{"compound": "RuKTeO6", "space_group": "P312, no. 149", "system": "Ru_i×, 27-site supercell", "method": "r²SCAN+D3(BJ)", "remark": "not the ground state", "net spin moment of the cell [μB]": 7, "largest spin moment on one atom [μB]": 1.270}
{"compound": "Cr2Tl2BaO8", "space_group": "R-3m, no. 166", "system": "O_i×, 26-site supercell", "method": "LDA+U", "net spin moment of the cell [μB]": 2, "largest spin moment on one atom [μB]": 1.370}
{"compound": "delafossite silver aluminate", "space_group": "R-3m, no. 166", "system": "As_Ag, 1 in every 7 substituted", "method": "r²SCAN", "net spin moment of the cell [μB]": 2}
{"compound": "zinc telluride", "system": "Ir_Zn, 1 in every 16 substituted", "method": "r²SCAN", "net spin moment of the cell [μB]": 3, "largest spin moment on one atom [μB]": 1.443}
{"compound": "GaOsNbMg", "space_group": "F-43m, no. 216", "system": "Sc_Mg, 1 in every 8 substituted", "method": "HSE", "remark": "doubtful", "net spin moment of the cell [μB]": 0.250, "largest spin moment on one atom [μB]": 0.037}
{"compound": "monoclinic zirconia", "space_group": "P2_1/c, no. 14", "system": "Mg_Zr, 1 in every 8 substituted", "method": "GGA-PBEsol", "net spin moment of the cell [μB]": 2, "largest spin moment on one atom [μB]": 0.452}
{"compound": "monoclinic InVO4", "space_group": "C2/m", "system": "Hf substituting for In (site 2 of 2), 1 in 4", "method": "r²SCAN", "net spin moment of the cell [μB]": 1, "largest spin moment on one atom [μB]": 0.374}
{"compound": "MnSb4Se7", "space_group": "C2/m", "system": "neutral Sb vacancy (6-fold site), 36-atom cell", "method": "r²SCAN+rVV10", "remark": "not the ground state; doubtful: the moment doesn't fit the electron count, so bands are partly filled on this k-mesh", "net spin moment of the cell [μB]": 12.5, "largest spin moment on one atom [μB]": 4.205}
{"compound": "arsenic telluride", "system": "Cl_Te (3-fold site) in a sheet, x_Cl = 16.7%", "method": "GGA-PBEsol", "remark": "doubtful", "net spin moment of the cell [μB]": 0.419, "largest spin moment on one atom [μB]": 0.087}
{"compound": "ilmenite-type zinc metagermanate", "system": "Pt_Zn, 1 in every 8 substituted", "method": "r²SCAN", "net spin moment of the cell [μB]": 2, "largest spin moment on one atom [μB]": 1.296}
{"compound": "copper metasilicate", "space_group": "Pmma, no. 51", "system": "Nb_Si, x_Nb = 12.5%", "method": "r²SCAN", "remark": "not the ground state", "net spin moment of the cell [μB]": 7, "largest spin moment on one atom [μB]": 0.683}
{"compound": "AgCaF4", "space_group": "C2/c, no. 15", "system": "F_i×, 24-site supercell", "method": "r²SCAN", "net spin moment of the cell [μB]": 1, "largest spin moment on one atom [μB]": 0.592}
{"compound": "ZnLiCl3", "system": "V_Li× in a sheet, 40-site supercell", "method": "GGA-PBEsol", "net spin moment of the cell [μB]": 0.995, "largest spin moment on one atom [μB]": 0.155}
{"compound": "K4Cu2AsSb", "space_group": "Amm2", "system": "C substituting for As, 1 in 4", "method": "r²SCAN", "net spin moment of the cell [μB]": 1, "largest spin moment on one atom [μB]": 0.292}
{"compound": "cesium tin fluoride", "space_group": "Pnma, no. 62", "system": "V_F× (site 2 of 3), 40-site supercell", "method": "AM05", "net spin moment of the cell [μB]": 1, "largest spin moment on one atom [μB]": 0.666}
{"compound": "CrCaF5", "space_group": "C2/c, no. 15", "system": "In_Ca, 1 in every 4 substituted", "method": "r²SCAN+rVV10", "net spin moment of the cell [μB]": 13, "largest spin moment on one atom [μB]": 2.595}
{"compound": "NiCsC2N2Cl", "space_group": "I4/mmm, no. 139", "system": "Ni_i×, 28-site supercell", "method": "GGA-PBEsol", "net spin moment of the cell [μB]": 4.008, "largest spin moment on one atom [μB]": 1.390}
{"compound": "ruthenium tetracarbonyl", "space_group": "Ibam, no. 72", "system": "B_C (site 1 of 2), 1 in every 16 substituted", "method": "DFT-LDA", "remark": "doubtful", "net spin moment of the cell [μB]": 0.188, "largest spin moment on one atom [μB]": 0.010}
{"compound": "Na2LiCoH6", "space_group": "P-3m1", "system": "neutral Li-on-Co antisite, 60-atom cell", "method": "r²SCAN", "net spin moment of the cell [μB]": 2, "largest spin moment on one atom [μB]": 0.218}
{"compound": "ordered LiTa0.5Nb0.5O3", "space_group": "P4mm, no. 99", "system": "Mo_Nb, 1 in every 4 substituted", "method": "MS-B86bl", "net spin moment of the cell [μB]": 1, "largest spin moment on one atom [μB]": 0.728}
{"compound": "InAgMg2S4", "space_group": "I-42m, no. 121", "system": "Bi_S, x_Bi = 12.5%", "method": "PBEsol+SOC", "remark": "doubtful", "net spin moment of the cell [μB]": 0.172, "largest spin moment on one atom [μB]": 0.043}
{"compound": "Ag3CuF8", "space_group": "R-3m", "system": "neutral Cu-on-Ag antisite, 24-atom cell", "method": "r²SCAN", "net spin moment of the cell [μB]": 0.000, "largest spin moment on one atom [μB]": 1.090}
{"compound": "Li2PtH6", "space_group": "Fm-3m", "system": "Cr substituting for Pt, 1 in 8", "method": "GGA-PBEsol", "remark": "doubtful: the moment doesn't fit the electron count, so bands are partly filled on this k-mesh", "net spin moment of the cell [μB]": 2.983, "largest spin moment on one atom [μB]": 1.826}
{"compound": "Sr2AlNbO6", "space_group": "Fm-3m", "system": "Ru substituting for Al, 1 in 4", "method": "GGA-PBEsol", "net spin moment of the cell [μB]": 1, "largest spin moment on one atom [μB]": 0.624}
{"compound": "HgTe", "space_group": "F-43m", "system": "Rh substituting for Hg, 1 in 16", "method": "r²SCAN", "remark": "doubtful", "net spin moment of the cell [μB]": 1, "largest spin moment on one atom [μB]": 0.566}
{"compound": "Al2In5PAs6", "space_group": "Imm2, no. 44", "system": "Hf_In (site 2 of 5), 1 in every 10 substituted", "method": "r²SCAN+D3(BJ)-ATM", "remark": "doubtful", "net spin moment of the cell [μB]": 0.179, "largest spin moment on one atom [μB]": 0.073}
{"compound": "strontium pyroantimonate weberite", "system": "V_Sb× (site 1 of 2), 44-site supercell", "method": "vdW-DF-C09", "net spin moment of the cell [μB]": 5, "largest spin moment on one atom [μB]": 0.925}
{"compound": "VMo3Te8", "space_group": "P-6m2, no. 187", "system": "neutral antisite vanadium on the tellurium sublattice (site 1 of 4), 36-site supercell", "method": "r²SCAN+rVV10", "net spin moment of the cell [μB]": 4, "largest spin moment on one atom [μB]": 1.504}
{"compound": "SnSi6C7", "space_group": "R3, no. 146", "system": "V_Si× (site 2 of 2), 28-site supercell", "method": "WC", "net spin moment of the cell [μB]": 2, "largest spin moment on one atom [μB]": 0.217}
{"compound": "ZrSrTeO6", "space_group": "P312, no. 149", "system": "Ta_Zr, 1 in every 6 substituted", "method": "GGA-PBEsol", "remark": "doubtful: the moment doesn't fit the electron count, so bands are partly filled on this k-mesh", "net spin moment of the cell [μB]": 0.547, "largest spin moment on one atom [μB]": 0.049}
{"compound": "BiRb2CsF6", "space_group": "R3, no. 146", "system": "H_i×, 40-site supercell", "method": "DFT-LDA", "remark": "doubtful", "net spin moment of the cell [μB]": 0.000, "largest spin moment on one atom [μB]": 0.000}
{"compound": "HInO2", "space_group": "P2_13, no. 198", "system": "V_In×, 64-site supercell", "method": "GGA-PBEsol", "remark": "doubtful: the cell isn't fully relaxed", "net spin moment of the cell [μB]": 3, "largest spin moment on one atom [μB]": 0.584}